{"formula": "YMoB4", "sg": "No. 55", "xc": "DFT-r2SCAN", "n(Y 4d) per atom summed over filled states": 2.0, "barycentre of the filled part of the Y 4d band referenced to the valence band edge Ev [eV]": -3.55, "n(Mo 4d) per atom summed over filled states": 5.0, "barycentre of the filled part of the Mo 4d band referenced to the valence band edge Ev [eV]": -3.06, "n(B 2p) per atom summed over filled states": 2.5, "barycentre of the filled part of the B 2p band referenced to the valence band edge Ev [eV]": -4.18}
{"formula": "ordered Hf0.5Zr0.5Ru", "sg": "No. 123", "xc": "DFT-r2SCAN", "n(Hf 5d) per atom summed over filled states": 2.8, "mean energy of the filled hafnium 5d states measured from the Fermi level [eV]": -3.02, "n(Zr 4d) per atom summed over filled states": 2.9, "mean energy of the filled zirconium 4d states measured from the Fermi level [eV]": -3.07, "n(Ru 4d) per atom summed over filled states": 7.4, "mean energy of the filled ruthenium 4d states measured from the Fermi level [eV]": -2.87}
{"formula": "Rb3GdP2S8", "sg": "P21", "case": "155Gd Mössbauer spectrum", "xc": "r²SCAN+rVV10", "gadolinium isomer shift δIS (rel. to source in SmPd3 matrix) [mm/s]": 0.60, "eQV_zz(Gd) [mm/s]": -4.41, "electric field gradient Vzz at Gd [×10²¹ V/m²]": -10.0, "electric field gradient asymmetry η at the gadolinium nucleus": 0.08}
{"formula": "BaAgTeSe3", "sg": "P21/m", "xc": "r²SCAN+rVV10", "worst-axis ρ0λ [×10⁻¹⁶ Ω m²]": 530}
{"formula": "Tl-2234 (Tl-2234)", "xc": "DFT-r2SCAN", "magnitude of ms(Cu) with SOC [Bohr magnetons]": 0.45}
{"formula": "UPuFeRu", "sg": "No. 216", "case": "99Ru Mössbauer spectrum", "xc": "DFT-r2SCAN", "ruthenium isomer shift referenced to metallic ruthenium [mm/s]": 0.00, "eQV_zz(Ru) [mm/s]": 0.00}
{"formula": "BiNbO4", "sg": "Cmc21", "xc": "DFT-r2SCAN", "average electron effective mass [m0]": 1.00}
{"formula": "TaNbO5", "sg": "No. 62", "xc": "DFT-r2SCAN", "average QTAIM atomic volume of Ta [Å³]": 12.5, "average QTAIM atomic volume of Nb [Å³]": 9.0, "average QTAIM atomic volume of O [Å³]": 18.1}
{"formula": "Ta3V8Ir", "sg": "No. 160", "xc": "DFT-r2SCAN", "intraband plasma frequency [eV]": 3.33, "Fermi-surface rms average of vF [×10⁵ m/s]": 2.97, "electrical resistivity times electron MFP [×10⁻¹⁶ Ω m²]": 14.7, "smallest principal plasma frequency [eV]": 3.22, "ωp,max [eV]": 3.39, "resistivity–mean free path product along the best axis [×10⁻¹⁶ Ω m²]": 13.8}
{"formula": "Zr11VO24", "sg": "P1", "xc": "r²SCAN+U", "effective electron mass at 13° to the b* axis [m0]": 10}
{"formula": "RbTl2Sn2I7", "sg": "No. 44", "xc": "r²SCAN+rVV10", "convex hull distance ΔE_hull [meV atom⁻¹]": 73, "E_coh per atom [eV atom⁻¹]": 2.62, "density ρ [g/cm3]": 4.96, "formation energy with SOC [eV atom⁻¹]": -0.694}
{"formula": "TiTa3Mn2", "sg": "P4/mmm", "xc": "DFT-r2SCAN", "n(Ti 3d) per atom summed over filled states": 2.9, "mean energy of the filled titanium 3d states measured from the Fermi level [eV]": -1.27, "n(Ta 5d) per atom summed over filled states": 4.0, "mean energy of the filled tantalum 5d states measured from the Fermi level [eV]": -2.36, "n(Mn 3d) per atom summed over filled states": 6.0, "mean energy of the filled manganese 3d states measured from the Fermi level [eV]": -1.83}
{"formula": "Ni2In-type MnCoSi", "sg": "P63/mmc", "xc": "DFT-r2SCAN", "small-sphere absorption in water over the 400–700 nm range [μm²/μm³]": 17, "small-sphere absorption in water over the 700–1350 nm range [μm²/μm³]": 4.8}
{"formula": "CrTa2Se4", "sg": "No. 12", "xc": "DFT-r2SCAN", "single-crystal elastic constant C44 [GPa]": 59.3, "single-crystal elastic constant C55 [GPa]": 43.3, "single-crystal elastic constant C66 [GPa]": 29.7, "single-crystal elastic constant C15 [GPa]": -12.5, "single-crystal elastic constant C25 [GPa]": 12.1, "single-crystal elastic constant C35 [GPa]": -2.9}
{"formula": "Rb2HgNpBr6", "sg": "No. 146", "xc": "r²SCAN+U", "opposite-spin valence band edge below the VBM [eV]": 0.01, "width of the fully spin-polarized energy window above the CBM [eV]": 0.81}
{"formula": "ScCd3", "sg": "No. 194", "xc": "DFT-r2SCAN", "average QTAIM atomic volume of Sc [Å³]": 13.0, "average QTAIM atomic volume of Cd [Å³]": 23.8}
{"formula": "TiNbAu6", "sg": "No. 12", "xc": "DFT-r2SCAN", "formation energy from the elements [eV atom⁻¹]": -0.17}
{"formula": "K2PbMnBr6", "sg": "No. 148", "xc": "r²SCAN+U+rVV10 shifted to the HSE06 gap", "refractive index extrapolated to infinite wavelength": 1.93, "high-frequency relative permittivity": 3.73, "refractive index at 589 nm": 2.00, "birefringence Δn at long wavelengths": 0.042, "birefringence at 589 nm": 0.047, "Abbe's number": 17}
{"formula": "Fr2Pb2Ge2O7", "sg": "No. 164", "xc": "DFT-r2SCAN", "n(Pb 6s) per atom summed over filled states": 1.7, "barycentre of the filled part of the Pb 6s band referenced to the valence band edge Ev [eV]": -5.19, "n(Pb 6p) per atom summed over filled states": 1.2, "barycentre of the filled part of the Pb 6p band referenced to the valence band edge Ev [eV]": -2.04, "n(Ge 4s) per atom summed over filled states": 0.5, "barycentre of the filled part of the Ge 4s band referenced to the valence band edge Ev [eV]": -6.72}
{"formula": "Cu2MnZrS4", "sg": "No. 121", "xc": "DFT-HSE06", "calculated direct gap Eg^dir [eV]": 2.35}
{"formula": "NbCuGa2", "sg": "No. 123", "xc": "DFT-r2SCAN", "intraband plasma frequency [eV]": 5.08, "Fermi-surface rms average of vF [×10⁵ m/s]": 8.46, "electrical resistivity times electron MFP [×10⁻¹⁶ Ω m²]": 16.9, "smallest principal plasma frequency [eV]": 5.02, "ωp,max [eV]": 5.19, "resistivity–mean free path product along the best axis [×10⁻¹⁶ Ω m²]": 16.2}
{"formula": "SrLa3P4", "sg": "No. 13", "xc": "r²SCAN+rVV10", "mean Bader charge on strontium atoms [e]": 1.43, "mean Bader charge on lanthanum atoms [e]": 1.71, "mean Bader charge on phosphorus atoms [e]": -1.64}
{"formula": "Nb3Fe", "sg": "No. 223", "xc": "DFT-r2SCAN", "magnetization M [μB/atom]": 0.00}
{"formula": "VFe5Rh6", "sg": "P2/m", "xc": "DFT-r2SCAN", "calculated electronic band gap [eV]": 0.00}
{"formula": "La4RhInGe4", "sg": "No. 12", "xc": "DFT-r2SCAN", "orbital-resolved DOS at EF for Ge 4p (eV⁻¹ per Ge atom)": 0.27}
{"formula": "SrRhPt", "sg": "Imma", "xc": "DFT-r2SCAN", "reflectance at 450 nm [%]": 53, "reflectance at 550 nm [%]": 65, "reflectance at 633 nm [%]": 65, "reflectance at 650 nm [%]": 66}
{"formula": "loellingite iron diarsenide", "xc": "DFT-r2SCAN", "convex hull distance ΔE_hull [meV atom⁻¹]": 0.0, "E_coh per atom [eV atom⁻¹]": 3.60, "density ρ [g/cm3]": 7.59, "experimental value": "density 7.472 g/cm³ (loellingite, from unit cell)"}
{"formula": "LaAg4Al2", "sg": "No. 139", "xc": "DFT-r2SCAN", "reflectance at 450 nm [%]": 54, "reflectance at 550 nm [%]": 59, "reflectance at 633 nm [%]": 57, "reflectance at 650 nm [%]": 57}
{"formula": "Ta2Ni3Si Laves phase", "xc": "DFT-r2SCAN", "small-sphere absorption in water over the 400–700 nm range [μm²/μm³]": 13, "small-sphere absorption in water over the 700–1350 nm range [μm²/μm³]": 3.8}
{"formula": "SrAgZn2F8", "sg": "No. 82", "xc": "DFT-HSE06", "calculated electronic band gap [eV]": 2.30}
{"formula": "Tl2Np2ZrSe6", "sg": "No. 12", "xc": "r²SCAN+rVV10", "n(Tl 6s) per atom summed over filled states": 1.9, "barycentre of the filled part of the Tl 6s band referenced to the valence band edge Ev [eV]": -5.29, "n(Tl 6p) per atom summed over filled states": 0.9, "n(Np 6d) per atom summed over filled states": 2.0, "n(Np 5f) per atom summed over filled states": 4.2, "barycentre of the filled part of the Np 5f band referenced to the valence band edge Ev [eV]": -0.89}
{"formula": "Nd2CdGe2", "sg": "P4/mbm", "xc": "DFT-HSE06", "remark": "4f levels left out", "calculated electronic band gap [eV]": 0.00}